Simulation summary

When InPd₄BiSb₂ (Cm) (ordered Cm structure) is calculated with HISS (remark: doubtful: it includes the strain energy of another functional's geometry), the ΔE relative to the Imm2 configuration is -7.150 meV atom⁻¹.